Computed values

La2NiPt3Sn4 (P-4m2)
functional: r2SCAN meta-GGA
lanthanum 5d density of states at the Fermi energy per eV per lanthanum atom: 0.81
lanthanum 4f density of states at the Fermi energy per eV per lanthanum atom: 0.11
nickel 3d density of states at the Fermi energy per eV per nickel atom: 0.92
platinum 5d density of states at the Fermi energy per eV per platinum atom: 0.26
tin 5s density of states at the Fermi energy per eV per tin atom: 0.037
tin 5p density of states at the Fermi energy per eV per tin atom: 0.41